| Crystal | Space group | Case | Functional | Remark | Largest displacement of a host atom [angstrom] |
|---|---|---|---|---|---|
| Ge1 N1 Ta3 | Cmcm | V_Ta⁰ (17-fold site), 30-atom supercell | r2SCAN | - | 0.177 |
| C5 Si1 Ta5 Ti1 | Cm | H_i⁰, 36-atom supercell | r2SCAN | - | 0.309 |
| Hf1 Mo2 N2 Ti1 | Pm | Hf_i⁰, 24-atom supercell | r2SCAN | - | 0.786 |
| F6 Sn1 Sr1 | P312 | V_F⁰, 24-atom supercell | r2SCAN | - | 0.273 |
| CdHg5STe5 | Cm | neutral H interstitial, 36-atom cell | r2SCAN | - | 0.863 |
| Ag6 Al1 Mg5 | C2/m | Mg_Ag⁰ (next to 6 Ag, 2 Al and 6 Mg), 24-atom supercell | r2SCAN | - | 0.121 |
| ordered Cd0.625Zn0.375Se | P3m1 | Zn_i⁰, 48-atom supercell | HSE06 | - | 0.104 |
| Nb1 Pt1 | P4/mmm | O_i⁰, 32-atom supercell | r2SCAN | - | 0.220 |
| Cd4 Cs1 P3 | P4/mmm | H_i⁰, 32-atom supercell | r2SCAN | - | 0.420 |
| Ga2 O1 Ti6 | Fm-3m | O_i⁰, 36-atom supercell | r2SCAN | - | 0.226 |
| La2 O5 Te2 Zr2 | I4/mmm | V_O⁰ (4-fold site), 33-atom supercell | r2SCAN | - | 0.066 |
| Ba2 Bi1 Fe1 O6 | I4/mmm | V_O⁰, 30-atom supercell | r2SCAN | not the ground state | 0.232 |
| Ba3 Pd2 Pt7 | C2/m | Ba_i⁰, 36-atom supercell | r2SCAN | - | 1.375 |
| Cs2SrMgBi2 | P-4m2 | neutral Bi interstitial, 24-atom cell | r2SCAN | - | 1.487 |
| Al1 Ni1 Ti2 | P4/mmm | H_i⁰, 32-atom supercell | r2SCAN | - | 0.055 |
| Ag1 La1 Sb2 | P4/nmm | B_i⁰, 32-atom supercell | r2SCAN | - | 0.086 |
| S6 Se1 Sn4 Te1 | R3m | Te_i⁰, 24-atom supercell | r2SCAN | - | 0.151 |
| Cu1 In2 Pd5 | Pbam | N_i⁰, 32-atom supercell | r2SCAN | - | 0.140 |
| La2 Pd1 Sb2 | P6_3mc | Pd_i⁰, 40-atom supercell | PBEsol | doubtful: the cells may differ in a second way, such as a distortion that only some of them made, so their differences needn't come from the stated change | 0.852 |
| Ga1 Sc3 Zn2 | P4/mmm | H_i⁰, 24-atom supercell | r2SCAN | - | 0.225 |
| Sb5 Sc6 Se1 | C2/m | O_i⁰, 36-atom supercell | r2SCAN | - | 0.424 |
| As2 Ga1 In3 N2 | Cm | V_In⁰ (next to 1 N), 48-atom supercell | r2SCAN | - | 0.631 |
| Ca4 Mg1 Se5 | R-3m | Se_i⁰, 40-atom supercell | HSE06 | - | 0.791 |
| Co1 Fe3 | I4/mmm | O_i⁰, 32-atom supercell | PBEsol | - | 0.249 |
| zirconium(III) nitride | I4/mmm | B_i⁰, (001)-oriented, in-plane biaxial strain of +1.6%, supercell size 32 atoms | PBEsol | - | 1.487 |
| Cd1 K2 O4 Pb1 | P2/m | Xe_i⁰, 32-atom supercell | r2SCAN | - | 2.886 |
| Ir1 Ni2 Sc4 | R-3m | H_i⁰, 28-atom supercell | r2SCAN | - | 0.067 |
| ordered HfS1.5Se0.5 | P3m1 | H_i⁰, 24-atom supercell | r²SCAN+D3(BJ) | - | 0.108 |
| Ca2 Ga1 In8 | P4/mmm | C_i⁰, 33-atom supercell | r2SCAN | - | 0.527 |
| Ge1 Si5 | P-6m2 | O_i⁰, 48-atom supercell | HSE06 | - | 0.360 |
| Mn1 O6 W1 Zn2 | R3 | F_i⁰, 40-atom supercell | HSE06 | not the ground state | 0.766 |
| Sr2Ti2O5 | P4/mmm | neutral C interstitial, 36-atom cell | r2SCAN | - | 0.208 |